Calculated properties

4H-CSi (P6₃mc), Y-for-Si substitution, 4H phase, silicon k position, q = -1, 1×10²⁶ defects/m³, no scattering by free electrons or holes by r2SCAN + T-matrix and Boltzmann transport (remark: this method missed its lab check on dopants that give free carriers; the defect's scattering is probably a little low) -> average defect scattering rate of 2 THz phonons from the force-constant difference alone 0.48 ns⁻¹, average defect scattering rate of 3 THz phonons from the force-constant difference alone 3.1 ns⁻¹, average defect scattering rate of 4 THz phonons from the force-constant difference alone 17 ns⁻¹, average defect scattering rate of 6 THz phonons from the force-constant difference alone 340 ns⁻¹, average defect scattering rate of 8 THz phonons from the force-constant difference alone 120 ns⁻¹, average defect scattering rate of 12 THz phonons from the force-constant difference alone 53 ns⁻¹
reaction Mo(CH2CHCH)Cp(CO)2* → MoCp(CO)2* + CH2CHCH* on Mo(110) by rev-vdW-DF2 (remark: this method missed its lab check) -> activation barrier relative to the adsorbed reactant 0.45 eV
gaseous ReOCl2, name: dichlorooxorhenium by ωB97X-D3(BJ) -> harmonic frequency 1 of 6 (lowest to highest) 108 cm-1, harmonic frequency 2 of 6 (lowest to highest) 141 cm-1, harmonic frequency 3 of 6 (lowest to highest) 205 cm-1, harmonic frequency 4 of 6 (lowest to highest) 422 cm-1, harmonic frequency 5 of 6 (lowest to highest) 444 cm-1, harmonic frequency 6 of 6 (lowest to highest) 1138 cm-1
In–N bond cleavage in In(OH)₂(H₂O)-NHIn(OH)₂(H₂O) (a cluster model of InN) by OH⁻ in aqueous solution, hydrolysis reaction, 3 additional explicit waters, etchant concentration 1 mol/L by ωB97M-V/C-PCM//B3LYP-D4 (remark: this method missed its lab check; the metal has fewer neighbors than in many solids, so may react far more easily than its film; the metal may hold too few waters; ωB97M-V's barriers on metals are below measured ones; forms with a further bridge, which can be much lower, were left out) -> Gibbs free energy barrier at 25 °C (largest rise from the reactants or any preceding minimum) 50.7 kJ/mol, log10 k (Eyring, per bond, k in s⁻¹, 25 °C, 1 M etchant) 3.9
AlAs₄In₃ (P-43m), Si interstitial, ordered structure, atoms exchanged with the bulk elements by HSE06 (remark: a lower state may be missing; not checked against measurements) -> formation energy with the Fermi level at midgap 2.69 eV, favored charge state for the Fermi level at the gap center 2 e, defect formation energy at the valence band maximum (q = +2) 1.66 eV
gas-phase reaction SnMe3(NEtMe) → SnMe2(NEtMe) + Me by PBE0-D3(BJ) -> bond dissociation enthalpy, ΔH_298 265.6 kJ/mol, ΔS_rxn at 298 K and 1 bar 161 J/(mol K)
rhombohedral InGaZnO₄ (R3m) with Zr substituting for 11.1% of the Ga (1.4×10²¹ dopants per cm³), Ga and Zn ordered into separate layers, periodic impurities in the neutral charge state, lattice vectors from r2SCAN before doping, SOC off by r2SCAN (remark: the same calculation in HSE06 missed its lab check) -> calculated host band gap change from the same number of free electrons alone (jellium countercharge, no dopant atoms) -0.002 eV, increase in the absorption threshold energy on adding the same number of electrons to the undoped host in jellium 1.355 eV, electron optical mass in the jellium-doped pure host at equal carrier density 0.465 m0, unscreened plasma energy E_p of the undoped host with an equal conduction-electron density on a uniform positive background 2.01 eV
amorphous InGaZnO4 of low density (4.75 g/cm³), O atom (neighbours Ga at 1.94 Å (which has 4 O), In at 2.10 Å (4 O), In at 2.11 Å (5 O); 3.02 Å from the defect) at an O vacancy (charge +1; the missing O was bonded to 3 In; nearest metals In at 1.8 Å, In at 2.0 Å, In at 2.2 Å, Zn at 3.2 Å and Zn at 3.4 Å) by r2SCAN (remark: a learned potential made the glass; this form is never the stable one in HSE06) -> local s spin magnetization inside the PAW sphere 0.007 electrons, n_p↑ − n_p↓ within the atomic PAW sphere 0.062 electrons
hydrogen-terminated silicon (111) with one Si-H bond per top-layer atom, etch step (*Si)GeBr3 + HF(g) + H2O(g) → *SiH + GeBr3F(g) + H2O(g) (HF breaking the last Ge-Si back bond, with H2O as the proton's relay), computational cell spanning 1.15 nm² in the surface plane by RPBE//r2SCAN+rVV10 (remark: not checked against measurements) -> co-adsorption energy of the two reactant molecules (negative if bound) -0.31 eV, overall reaction energy (isolated reactants to isolated products) -0.35 eV, reaction energy from separated reactants to adsorbed products -0.16 eV, total desorption energy of the two gaseous products -0.19 eV
Gd-doped monoclinic ZrO₂ (P21/c) with Gd on 6.25% of cation sites and charge-compensating vacancies on 1.56% of O sites, ε_xx = ε_yy = +2% referred to the polar phase's (111) plane, this phase's own lowest-energy orientation, one SQS realization, Zr₃₀Gd₂O₆₃ by r2SCAN (remark: not checked against measurements) -> direction-averaged clamped-strain static permittivity 21.3, zero-frequency out-of-plane permittivity, strain-clamped, with long axis roughly 55° and twofold axis roughly 55° from the film normal and the normal in the obtuse monoclinic angle 21.9, mean optical dielectric constant 4.92, smallest principal value of ε_r^S (static) 18.2, intermediate principal static dielectric constant at constant strain 22.6, largest principal static ε_r at constant strain 23.2
CH₃N(CH₃)CH₂CHN(CH₃)CH₃* → CH₃N(CH₃)CH₂CN(CH₃)CH₃* + H* on Co(0001) by harmonic transition-state theory on rev-vdW-DF2 (remark: this method missed its lab check on barriers) -> log10(k_f/s⁻¹) at 200 °C 9.7, log10(k_f/s⁻¹) at 300 °C 10.3, log10(k_f/s⁻¹) at 400 °C 10.7, 300 °C reverse rate constant per site at unit coverages, log10(k/s⁻¹) 7.5
bare Ru(0001), reaction Ru(cymene)(chd) → Ru(cymene)* + chd* (Ru(cymene)(chd) = (1,3-cyclohexadiene)(p-cymene)ruthenium), 1.01 nm² cell by r2SCAN+rVV10 (remark: this method missed its lab check on barriers; a higher saddle may lie on the way; crowded by its periodic images) -> apparent barrier (transition state vs. separated reactants) -2.81 eV, largest barrier from a minimum on the path itself 0.86 eV